Relaxed structures from a DFT study of an O vacancy near the interface of GeO2 on Ge(001)

They can include metastable forms and reference structures, such as a clean host or a free molecule. Learned potentials proposed many of the starting structures, and made any amorphous part.

A periodic cell (Ge124H6O62, charge -1, net moment 1 μB), relaxed in r2SCAN:
192
Lattice="11.3532 0 0 0 11.3532 0 0.4811 -0.3806 28.5721" pbc="T T T"
O 4.977 4.792 0.117
H 4.241 9.325 0.06
O 5.716 0.628 0.561
O 3.11 2.822 0.828
O 8.547 8.223 0.791
H 11.097 5.428 1.015
Ge 7.152 1.371 1.327
Ge 1.981 7.445 1.339
Ge 9.72 9.476 1.328
Ge 1.939 1.636 1.468
Ge 4.232 4.016 1.526
Ge 3.812 9.178 1.502
Ge 10.139 4.369 1.56
Ge 7.42 7.111 1.669
Ge 0.145 8.407 2.686
Ge 3.019 11.18 2.738
Ge 8.548 11.184 2.656
Ge 0.139 2.743 2.76
Ge 5.869 2.788 2.849
Ge 2.904 5.628 2.76
Ge 5.696 8.357 2.851
Ge 8.705 5.605 3.049
Ge 10.026 1.257 4.088
Ge 4.456 1.25 4.18
Ge 1.514 4.186 4.2
Ge 7.147 9.849 4.183
Ge 1.481 9.885 4.164
Ge 7.22 4.169 4.324
Ge 4.364 6.906 4.274
Ge 10.181 7.049 4.288
Ge 2.983 2.716 5.542
Ge 8.671 2.686 5.599
Ge 2.926 8.421 5.572
Ge 8.64 8.452 5.585
Ge 11.424 11.256 5.597
Ge 5.775 5.546 5.715
Ge 0.168 5.576 5.69
Ge 5.82 11.247 5.67
Ge 1.533 1.323 6.975
Ge 10.067 4.13 7.028
Ge 7.238 7.014 7.019
Ge 4.363 9.811 7.017
Ge 10.037 9.842 7.049
Ge 7.254 1.305 7.056
Ge 4.361 4.095 7.062
Ge 1.583 7.002 7.061
Ge 2.947 -0.102 8.401
Ge 0.143 2.725 8.434
Ge 8.632 5.559 8.416
Ge 5.809 8.414 8.436
Ge 11.477 8.399 8.437
Ge 8.646 -0.103 8.485
Ge 5.813 2.706 8.456
Ge 2.978 5.561 8.466
Ge 4.369 1.293 9.845
Ge 10.044 6.972 9.837
Ge 1.562 9.818 9.832
Ge 10.083 1.317 9.873
Ge 1.542 4.142 9.864
Ge 7.229 4.146 9.851
Ge 4.432 6.966 9.86
Ge 7.206 9.835 9.881
Ge 11.504 -0.129 11.246
Ge 11.44 5.539 11.249
Ge 3.015 8.41 11.234
Ge 5.765 -0.109 11.285
Ge 2.988 2.734 11.268
Ge 8.645 2.741 11.272
Ge 5.831 5.543 11.291
Ge 8.638 8.395 11.26
Ge 1.587 1.271 12.645
Ge 1.558 6.968 12.561
Ge 7.178 1.349 12.672
Ge 4.414 4.13 12.721
Ge 10.042 4.138 12.729
Ge 7.243 6.971 12.695
Ge 4.402 9.806 12.732
Ge 10.078 9.817 12.654
Ge 8.601 -0.107 14.01
Ge 11.493 2.638 14.035
Ge 2.943 5.59 14.018
Ge 11.573 8.397 13.992
Ge 2.953 -0.131 14.127
Ge 5.832 8.362 14.133
Ge 5.818 2.736 14.209
Ge 8.646 5.602 14.16
Ge 1.556 4.085 15.374
Ge 10.034 1.249 15.453
Ge 10.209 7.005 15.453
Ge 4.171 7.141 15.478
Ge 1.565 9.765 15.529
Ge 7.319 9.782 15.508
Ge 4.44 1.17 15.579
Ge 7.19 4.26 15.649
Ge 10.992 10.731 16.711
Ge 3.137 2.868 16.791
Ge 8.932 2.967 16.814
Ge 11.379 5.316 16.773
Ge 5.333 5.484 16.811
Ge 9.251 8.838 16.755
Ge 5.884 11.078 16.949
O 4.446 3.997 17.135
Ge 2.614 8.218 17.11
O 10.089 4.205 17.295
H 6.723 0.652 17.835
H 0.708 5.752 18.052
Ge 4.293 9.739 18.248
O 11.452 0.04 18.309
O 8.558 2.238 18.399
O 2.37 2.517 18.366
O 5.435 6.229 18.422
O 8.817 8.127 18.352
O 3.853 -0.134 19.186
O 11.347 7.234 19.54
O 5.053 8.763 19.586
O 7.123 4.264 19.686
Ge 4.67 7.074 19.753
O 1.637 9.491 19.775
Ge 11.611 10.592 19.842
Ge 8.47 3.145 19.885
O 4.196 4.017 19.879
Ge 9.755 8.041 19.851
Ge 2.785 3.002 19.989
O 2.918 6.873 20.002
O 9.953 4.009 20.192
Ge 1.481 7.823 20.292
O 10.156 9.727 20.266
O 1.463 3.944 20.638
Ge 5.677 4.489 20.659
Ge 4.065 0.263 20.859
O 0.61 0.514 20.963
O 3.11 1.704 21.111
O 5.453 6.183 21.077
O 8.147 2.026 21.189
O 5.733 0.654 21.274
Ge 11.238 3.91 21.367
O 3.56 10.296 21.893
O 1.17 7.894 22.016
Ge 6.628 1.939 22.055
O 5.893 3.529 22.107
O 11.074 5.379 22.277
O 10.922 2.6 22.467
Ge 11.514 0.963 22.579
O 5.657 8.431 22.642
Ge 0.424 6.74 23.081
O 10.304 -0.136 23.159
Ge 4.426 9.569 23.214
O 1.488 0.944 23.722
O 6.993 1.592 23.716
O 3.452 2.971 23.742
O 7.652 6.419 23.815
O 10.366 7.514 23.8
Ge 6.084 7.226 23.863
H 3.876 3.739 24.144
O 4.644 6.209 24.127
O 1.685 6.284 24.219
O 3.236 8.714 24.177
O 5.064 10.889 24.164
O 7.997 10.423 24.473
Ge 6.625 0.146 24.61
Ge 2.145 2.271 24.649
Ge 3.191 7.053 24.722
Ge 9.614 -0.259 24.769
Ge 9.166 6.675 24.764
O 0.907 3.481 24.894
O 9.983 5.19 25.212
O 6.065 8.325 25.245
H 9.612 1.054 25.527
O 10.391 9.792 25.626
Ge 11.244 4.292 26.041
O 2.787 1.587 26.126
O 8.696 7.579 26.193
O 6.521 0.657 26.284
O 1.649 10.23 26.448
O 3.13 6.904 26.466
Ge 7.054 8.019 26.639
O 10.404 2.998 26.885
Ge 11.492 9.476 26.914
O 11.77 7.753 26.959
Ge 2.648 0.149 27.087
O 0.921 5.116 27.203
O 6.305 6.608 27.336
O 4.208 10.754 27.363
Ge 1.71 6.676 27.503
Ge 5.937 10.956 27.538
O 6.902 9.469 27.6
O 8.084 4.354 27.656
Ge 9.316 3.233 28.252
O 8.568 1.657 28.544
Ge 6.907 5.397 28.465
O 10.794 9.942 28.454
O 1.787 0.562 28.55

A periodic cell (Ge124H6O62), relaxed in r2SCAN:
192
Lattice="11.3532 0 0 0 11.3532 0 0.4811 -0.3806 28.5721" pbc="T T T"
O 4.936 4.861 0.104
H 4.229 9.348 0.057
O 5.722 0.63 0.565
O 3.104 2.832 0.822
O 8.539 8.218 0.778
H 11.093 5.441 1.008
Ge 7.159 1.373 1.321
Ge 1.974 7.449 1.317
Ge 9.715 9.474 1.301
Ge 1.94 1.638 1.462
Ge 4.222 4.039 1.504
Ge 10.131 4.381 1.545
Ge 3.798 9.186 1.496
Ge 7.404 7.11 1.649
Ge 8.54 11.178 2.643
Ge 0.124 2.747 2.74
Ge 2.885 5.635 2.75
Ge 0.135 8.407 2.668
Ge 3.01 11.185 2.744
Ge 5.861 2.8 2.825
Ge 5.681 8.358 2.839
Ge 8.689 5.61 3.037
Ge 10.008 1.262 4.075
Ge 4.448 1.266 4.168
Ge 1.492 4.189 4.184
Ge 1.46 9.886 4.157
Ge 7.13 9.851 4.169
Ge 7.201 4.177 4.313
Ge 4.341 6.913 4.264
Ge 10.162 7.056 4.274
Ge 2.96 2.722 5.528
Ge 8.645 2.688 5.59
Ge 2.901 8.422 5.57
Ge 8.617 8.454 5.572
Ge 11.399 11.259 5.585
Ge 0.141 5.575 5.675
Ge 5.749 5.551 5.703
Ge 5.802 11.252 5.657
Ge 1.507 1.328 6.96
Ge 10.037 4.136 7.02
Ge 7.207 7.02 7.006
Ge 4.335 9.821 7.005
Ge 10.005 9.847 7.038
Ge 7.226 1.31 7.053
Ge 4.328 4.103 7.05
Ge 1.547 6.996 7.056
Ge 2.911 -0.099 8.39
Ge 5.774 2.714 8.443
Ge 11.464 2.723 8.421
Ge 8.592 5.564 8.405
Ge 5.775 8.418 8.422
Ge 11.434 8.398 8.426
Ge 8.615 -0.101 8.482
Ge 2.943 5.559 8.468
Ge 4.325 1.303 9.833
Ge 7.185 4.154 9.839
Ge 9.995 6.976 9.834
Ge 1.52 9.816 9.813
Ge 10.053 1.323 9.868
Ge 1.498 4.134 9.867
Ge 4.394 6.977 9.85
Ge 7.165 9.836 9.872
Ge 11.464 -0.144 11.238
Ge 11.383 5.533 11.244
Ge 2.966 8.415 11.223
Ge 5.728 -0.09 11.265
Ge 2.942 2.722 11.278
Ge 8.602 2.749 11.252
Ge 5.783 5.551 11.281
Ge 8.587 8.403 11.264
Ge 1.502 6.972 12.543
Ge 1.522 1.251 12.66
Ge 7.149 1.351 12.652
Ge 4.36 4.144 12.711
Ge 9.973 4.142 12.726
Ge 7.192 6.967 12.699
Ge 4.345 9.833 12.706
Ge 10.021 9.83 12.659
Ge 8.554 -0.087 14.025
Ge 11.401 2.615 14.023
Ge 2.838 5.564 14.003
Ge 11.481 8.357 13.977
Ge 5.809 8.446 14.095
Ge 2.947 -0.114 14.166
Ge 5.785 2.744 14.164
Ge 8.592 5.608 14.18
Ge 1.468 4.034 15.351
Ge 4.202 7.075 15.384
Ge 9.972 1.256 15.5
Ge 10.144 7.007 15.492
Ge 1.357 9.823 15.508
Ge 7.324 9.761 15.525
Ge 4.435 1.231 15.601
Ge 7.154 4.212 15.637
Ge 3.083 2.908 16.789
Ge 11.347 5.309 16.762
Ge 5.355 5.485 16.781
Ge 3.007 8.665 16.842
Ge 10.841 10.739 16.826
Ge 5.963 -0.169 16.918
Ge 8.893 2.986 16.872
Ge 9.186 8.79 16.877
O 4.104 4.304 17.118
O 10.032 4.251 17.314
H 6.8 0.75 17.815
H 0.735 5.746 18.006
O 5.574 6.35 18.307
O 11.367 0.025 18.391
O 2.379 2.485 18.363
O 8.739 8.204 18.446
Ge 4.479 9.914 18.401
O 8.468 2.33 18.465
O 3.905 -0.03 19.287
O 2.869 6.916 19.334
O 11.249 7.088 19.483
O 1.614 9.333 19.509
Ge 4.621 7.065 19.59
O 5.04 8.767 19.633
O 4.373 3.845 19.76
O 7.19 4.439 19.796
Ge 11.604 10.429 19.859
Ge 2.832 3.047 19.957
Ge 8.493 3.258 19.956
Ge 1.407 7.668 20.063
Ge 9.546 7.844 20.102
O 10.04 4.024 20.159
O 10.227 9.56 20.384
O 1.56 4.098 20.538
Ge 5.68 4.536 20.687
O 0.875 0.231 21.003
Ge 4.052 0.384 20.983
O 5.201 6.196 21.005
O 3.052 1.801 21.165
O 5.721 0.81 21.334
O 8.147 2.163 21.271
Ge 11.347 3.92 21.313
O 1.467 7.631 21.825
O 3.603 10.345 21.926
Ge 6.632 2.069 22.142
O 5.883 3.657 22.181
O 11.108 2.497 22.266
O 11.162 5.272 22.378
Ge 11.686 0.875 22.519
O 5.729 8.475 22.641
Ge 0.572 6.695 23.005
O 10.406 -0.127 23.122
Ge 4.494 9.599 23.227
O 1.606 0.918 23.722
O 10.544 7.521 23.745
O 6.989 1.7 23.794
O 3.5 2.997 23.796
O 7.767 6.506 23.788
Ge 6.198 7.303 23.879
O 1.805 6.285 24.193
O 4.776 6.265 24.16
O 3.309 8.739 24.187
O 5.13 10.938 24.151
H 3.956 3.715 24.25
O 8.072 10.51 24.409
Ge 6.686 0.195 24.621
Ge 9.701 -0.207 24.721
Ge 2.183 2.266 24.668
Ge 9.298 6.739 24.716
Ge 3.29 7.071 24.721
O 0.888 3.426 24.867
O 10.025 5.227 25.226
O 6.189 8.415 25.247
H 9.718 1.107 25.476
O 10.438 9.829 25.596
Ge 11.277 4.294 26.021
O 2.797 1.596 26.164
O 8.814 7.638 26.156
O 6.596 0.646 26.31
O 3.186 6.923 26.467
O 1.694 10.205 26.452
Ge 7.174 8.05 26.633
O 10.42 3.019 26.882
O 11.793 7.745 26.929
Ge 11.518 9.471 26.887
Ge 2.687 0.13 27.085
O 0.99 5.102 27.165
O 6.401 6.616 27.263
O 4.257 10.74 27.327
Ge 1.743 6.679 27.464
Ge 5.982 10.938 27.54
O 6.965 9.462 27.646
O 8.05 4.307 27.659
Ge 9.32 3.229 28.239
Ge 6.906 5.404 28.431
O 10.802 9.923 28.429
O 1.825 0.512 28.56
O 8.609 1.641 28.557

A periodic cell (Ge124H6O62), relaxed in r2SCAN:
192
Lattice="11.3532 0 0 0 11.3532 0 0.4811 -0.3806 28.5721" pbc="T T T"
O 5.008 4.83 0.117
H 4.356 9.299 0.065
O 5.791 0.571 0.582
O 3.163 2.827 0.828
O 8.578 8.233 0.794
H 11.145 5.43 1.01
Ge 7.212 1.369 1.315
Ge 2.042 7.436 1.278
Ge 9.765 9.473 1.32
Ge 1.972 1.65 1.45
Ge 4.282 4.027 1.521
Ge 10.184 4.363 1.532
Ge 3.869 9.174 1.49
Ge 7.454 7.115 1.666
Ge 0.202 8.394 2.655
Ge 3.056 11.181 2.714
Ge 8.606 11.192 2.654
Ge 0.183 2.754 2.761
Ge 5.919 2.788 2.837
Ge 2.948 5.637 2.752
Ge 5.738 8.359 2.864
Ge 8.747 5.599 3.031
Ge 10.072 1.266 4.093
Ge 4.493 1.258 4.167
Ge 1.555 4.202 4.2
Ge 1.526 9.878 4.154
Ge 7.19 9.864 4.178
Ge 7.264 4.17 4.321
Ge 4.399 6.911 4.283
Ge 10.223 7.048 4.272
Ge 3.025 2.729 5.541
Ge 8.711 2.692 5.608
Ge 2.964 8.424 5.588
Ge 8.682 8.461 5.575
Ge 0.115 11.257 5.595
Ge 5.817 5.548 5.718
Ge 0.205 5.586 5.695
Ge 5.857 11.258 5.669
Ge 1.571 1.336 6.974
Ge 10.104 4.14 7.039
Ge 7.276 7.03 7.018
Ge 4.403 9.824 7.026
Ge 7.289 1.312 7.068
Ge 4.4 4.106 7.075
Ge 1.61 7.008 7.084
Ge 10.07 9.85 7.053
Ge 2.978 -0.088 8.404
Ge 0.183 2.735 8.448
Ge 8.673 5.585 8.419
Ge 8.681 -0.097 8.504
Ge 5.851 2.716 8.473
Ge 3.014 5.568 8.493
Ge 0.147 8.415 8.458
Ge 5.843 8.42 8.451
Ge 7.265 4.183 9.849
Ge 1.589 9.841 9.842
Ge 4.393 1.303 9.855
Ge 10.128 1.324 9.893
Ge 1.579 4.146 9.901
Ge 4.453 6.993 9.894
Ge 10.076 6.981 9.871
Ge 7.24 9.834 9.905
Ge 0.198 -0.121 11.288
Ge 5.772 -0.111 11.292
Ge 3.015 2.723 11.31
Ge 8.706 2.797 11.255
Ge 5.851 5.553 11.309
Ge 11.501 5.574 11.294
Ge 3.018 8.444 11.27
Ge 8.662 8.395 11.305
Ge 7.196 1.406 12.577
Ge 1.629 1.261 12.73
Ge 4.413 4.159 12.747
Ge 1.592 7.019 12.657
Ge 7.238 6.973 12.738
Ge 10.129 9.809 12.689
Ge 10.111 4.165 12.752
Ge 4.377 9.843 12.782
Ge 8.621 -0.03 13.876
Ge 5.837 2.725 14.15
Ge 11.577 2.691 14.097
Ge 2.969 5.614 14.109
Ge 11.587 8.397 14.147
Ge 8.691 5.607 14.168
Ge 5.775 8.372 14.153
Ge 2.987 -0.108 14.297
Ge 7.313 9.864 15.301
Ge 10.066 1.236 15.361
Ge 1.634 4.124 15.518
Ge 7.252 4.173 15.549
Ge 4.268 7.042 15.649
Ge 10.191 6.964 15.582
Ge 4.52 1.268 15.68
Ge 1.548 9.792 15.762
Ge 9.163 8.947 16.558
Ge 8.916 2.855 16.745
Ge 10.862 10.769 16.752
Ge 3.365 3.07 16.945
Ge 11.336 5.245 16.916
Ge 5.678 5.492 16.887
Ge 6.011 11.095 16.907
O 10.042 4.096 17.266
Ge 2.901 8.382 17.328
O 4.545 4.273 17.529
H 6.89 0.57 17.843
O 8.365 8.866 18.145
O 6.439 6.437 18.198
O 8.469 2.115 18.3
H 0.52 5.525 18.3
O 10.675 0.136 18.382
Ge 4.696 9.695 18.427
O 2.575 2.592 18.459
O 1.946 7.359 18.512
O 3.974 11.091 19.263
O 10.471 7.366 19.377
O 6.885 3.932 19.558
O 0.924 9.618 19.56
Ge 6.597 7.31 19.72
Ge 0.78 7.89 19.735
Ge 8.96 8.288 19.703
O 5.555 8.732 19.666
Ge 8.358 2.985 19.798
Ge 10.932 10.688 19.91
Ge 2.757 3.099 20.12
O 9.805 3.91 20.1
O 4.018 4.301 20.325
O 9.571 9.745 20.534
O 1.292 3.907 20.609
Ge 5.699 4.486 20.736
Ge 4.026 0.286 20.91
O 11.542 0.557 20.973
O 6.018 6.198 20.992
O 2.972 1.66 21.084
O 8.134 1.901 21.15
O 5.671 0.723 21.316
Ge 11.054 3.873 21.322
O 1.164 7.521 21.405
O 3.53 10.294 21.896
Ge 6.661 1.925 22.101
O 6.011 3.554 22.187
O 10.83 5.371 22.158
O 10.764 2.673 22.541
Ge 11.288 1.016 22.635
O 5.72 8.467 22.58
Ge 0.395 6.708 22.762
Ge 4.439 9.54 23.173
O 10.08 -0.044 23.261
O 3.42 2.865 23.632
O 10.437 7.565 23.601
O 1.345 0.943 23.671
O 7.047 1.523 23.738
O 7.721 6.462 23.672
O 1.703 6.272 23.846
Ge 6.12 7.199 23.753
O 4.668 6.169 23.902
H 3.911 3.581 24.053
O 3.229 8.652 24.067
O 5.042 10.855 24.16
Ge 3.183 6.962 24.508
Ge 2.105 2.229 24.585
Ge 9.242 6.736 24.611
O 7.934 10.348 24.638
Ge 6.587 0.114 24.652
Ge 9.54 -0.295 24.91
O 0.961 3.521 24.852
O 10.044 5.26 25.116
O 6.016 8.226 25.183
O 10.482 9.758 25.573
H 9.527 0.962 25.755
O 2.789 1.532 26.035
Ge 11.244 4.309 25.971
O 8.727 7.628 26.038
O 3.093 6.723 26.241
O 6.437 0.696 26.297
Ge 7.084 8.017 26.536
O 1.708 10.187 26.48
O 10.383 3.015 26.794
O 0.462 7.721 26.917
Ge 11.538 9.44 26.899
Ge 2.657 0.157 27.084
O 0.894 5.095 27.182
O 6.384 6.617 27.302
Ge 1.758 6.626 27.406
O 6.911 9.467 27.498
O 4.204 10.781 27.457
Ge 5.943 10.951 27.553
O 8.119 4.361 27.654
Ge 9.357 3.234 28.213
O 10.82 9.918 28.427
O 1.781 0.645 28.518
O 8.605 1.66 28.518
Ge 6.95 5.416 28.45

A periodic cell (Ge124H6O62, charge -1, net moment 1 μB), relaxed in r2SCAN:
192
Lattice="11.3532 0 0 0 11.3532 0 0.4811 -0.3806 28.5721" pbc="T T T"
O 4.968 4.843 0.113
H 4.249 9.339 0.054
O 5.737 0.638 0.561
O 3.126 2.837 0.824
O 8.564 8.229 0.785
H 11.112 5.44 1.006
Ge 7.174 1.376 1.325
Ge 1.993 7.451 1.327
Ge 9.737 9.483 1.318
Ge 1.957 1.646 1.462
Ge 4.245 4.037 1.516
Ge 3.821 9.186 1.495
Ge 10.153 4.382 1.552
Ge 7.431 7.119 1.657
Ge 0.151 2.755 2.749
Ge 0.16 8.414 2.678
Ge 3.033 11.19 2.735
Ge 8.562 11.188 2.652
Ge 5.885 2.803 2.835
Ge 2.912 5.64 2.757
Ge 5.707 8.366 2.841
Ge 8.717 5.617 3.041
Ge 10.037 1.269 4.08
Ge 4.47 1.266 4.17
Ge 1.522 4.196 4.193
Ge 1.49 9.895 4.158
Ge 7.156 9.858 4.175
Ge 7.23 4.182 4.316
Ge 4.373 6.919 4.267
Ge 10.191 7.061 4.281
Ge 2.991 2.728 5.533
Ge 8.678 2.697 5.592
Ge 2.934 8.432 5.567
Ge 8.648 8.462 5.578
Ge 11.432 11.267 5.589
Ge 0.174 5.585 5.682
Ge 5.783 5.558 5.707
Ge 5.829 11.259 5.662
Ge 1.54 1.335 6.966
Ge 10.072 4.143 7.023
Ge 7.243 7.026 7.012
Ge 4.368 9.825 7.01
Ge 10.041 9.855 7.041
Ge 7.26 1.317 7.05
Ge 4.366 4.108 7.053
Ge 1.587 7.012 7.054
Ge 2.949 -0.09 8.395
Ge 0.147 2.734 8.426
Ge 5.816 2.72 8.449
Ge 8.634 5.572 8.41
Ge 5.812 8.426 8.427
Ge 11.478 8.41 8.429
Ge 8.65 -0.091 8.48
Ge 2.981 5.572 8.459
Ge 4.37 1.307 9.837
Ge 7.23 4.16 9.845
Ge 10.043 6.986 9.832
Ge 1.56 9.831 9.823
Ge 10.086 1.33 9.868
Ge 1.544 4.151 9.857
Ge 4.433 6.979 9.851
Ge 7.205 9.848 9.873
Ge 11.501 -0.121 11.242
Ge 11.435 5.544 11.24
Ge 3.013 8.423 11.222
Ge 5.769 -0.089 11.278
Ge 2.988 2.744 11.264
Ge 8.646 2.754 11.264
Ge 5.829 5.558 11.283
Ge 8.636 8.413 11.254
Ge 1.55 6.982 12.542
Ge 1.578 1.283 12.642
Ge 7.186 1.36 12.669
Ge 4.415 4.141 12.715
Ge 10.037 4.148 12.726
Ge 7.242 6.984 12.686
Ge 4.395 9.825 12.717
Ge 10.065 9.838 12.656
Ge 8.594 -0.087 14.029
Ge 11.477 2.639 14.038
Ge 2.913 5.585 13.994
Ge 11.541 8.382 13.973
Ge 2.962 -0.109 14.124
Ge 5.85 8.413 14.112
Ge 5.825 2.747 14.2
Ge 8.647 5.621 14.152
Ge 1.538 4.089 15.367
Ge 4.223 7.098 15.411
Ge 10.03 1.261 15.487
Ge 10.182 7.029 15.464
Ge 1.46 9.832 15.48
Ge 7.347 9.773 15.531
Ge 4.441 1.197 15.585
Ge 7.212 4.261 15.637
Ge 3.133 2.897 16.785
Ge 8.954 3.002 16.841
Ge 11.384 5.353 16.759
Ge 5.38 5.492 16.794
Ge 10.925 10.729 16.781
Ge 2.845 8.474 16.928
Ge 9.23 8.808 16.855
Ge 5.923 11.126 16.936
O 4.402 4.07 17.117
O 10.121 4.231 17.317
H 6.754 0.706 17.824
H 0.74 5.831 18.009
Ge 4.382 9.828 18.34
O 11.475 -0.005 18.35
O 8.541 2.3 18.423
O 2.386 2.529 18.358
O 5.523 6.311 18.355
O 8.8 8.153 18.406
O 3.861 -0.081 19.243
O 2.891 6.82 19.625
O 11.279 7.087 19.565
O 5.024 8.764 19.629
O 1.652 9.336 19.633
O 7.153 4.34 19.73
Ge 4.641 7.058 19.673
O 4.281 3.965 19.823
Ge 11.623 10.435 19.847
Ge 8.487 3.204 19.919
Ge 2.809 3.047 19.972
Ge 9.557 7.862 20.095
O 9.989 4.034 20.202
Ge 1.427 7.671 20.168
O 10.206 9.604 20.322
O 1.506 4.037 20.585
Ge 5.689 4.519 20.681
Ge 4.041 0.333 20.925
O 0.816 0.295 20.983
O 5.352 6.202 21.049
O 3.086 1.776 21.139
O 8.143 2.082 21.214
O 5.715 0.732 21.303
Ge 11.294 3.905 21.35
O 1.397 7.694 21.936
O 3.568 10.338 21.928
Ge 6.631 1.998 22.089
O 5.898 3.591 22.147
O 11.027 2.496 22.326
O 11.137 5.261 22.419
Ge 11.635 0.875 22.522
O 5.692 8.466 22.645
O 10.389 -0.168 23.132
Ge 0.521 6.693 23.054
Ge 4.457 9.594 23.225
O 1.563 0.921 23.722
O 7.004 1.642 23.745
O 3.475 2.994 23.768
O 7.716 6.47 23.81
O 10.484 7.511 23.784
Ge 6.149 7.277 23.869
H 3.904 3.746 24.194
O 4.72 6.248 24.152
O 3.281 8.737 24.2
O 5.107 10.917 24.166
O 1.75 6.284 24.255
O 8.052 10.466 24.439
Ge 6.672 0.169 24.61
Ge 9.679 -0.234 24.729
Ge 2.164 2.268 24.65
Ge 9.245 6.713 24.737
Ge 3.25 7.071 24.734
O 0.889 3.445 24.872
O 6.138 8.381 25.248
O 9.992 5.212 25.253
H 9.686 1.09 25.468
O 10.423 9.822 25.627
Ge 11.271 4.298 26.028
O 2.798 1.6 26.141
O 8.771 7.623 26.17
O 6.58 0.654 26.293
O 3.179 6.933 26.484
O 1.689 10.218 26.457
Ge 7.131 8.043 26.632
O 10.434 3.011 26.891
Ge 11.52 9.48 26.907
O 11.792 7.755 26.963
Ge 2.681 0.149 27.083
O 0.977 5.11 27.178
O 6.373 6.617 27.296
O 4.247 10.763 27.351
Ge 1.741 6.681 27.484
Ge 5.977 10.954 27.537
O 6.945 9.469 27.627
O 8.076 4.325 27.663
Ge 9.336 3.233 28.247
Ge 6.924 5.408 28.447
O 10.82 9.945 28.45
O 1.82 0.55 28.552
O 8.613 1.649 28.554
